First-principles data

Formula & Symmetry & Method & Heat of formation [eV atom⁻¹] \\
\hline
LaInOSe2 & Aem2 & GGA-PBEsol & -1.83 \\
Au2 In2 Sb1 & P3̄m1, no. 164 & r²SCAN & -0.13 \\